First-principles data

A (001)-oriented surface of CuMg14AlO16 (copper magnesium aluminum oxide) (space group Pmmm) was studied in r2SCAN (remark: may be polar), where its surface energy γ equals 1.1 J m-2.

A (110)-oriented surface of CsYCdSe3 (cesium yttrium cadmium selenide) (space group Cmcm) was studied in r2SCAN, where its surface energy γ equals 0.4 J m-2.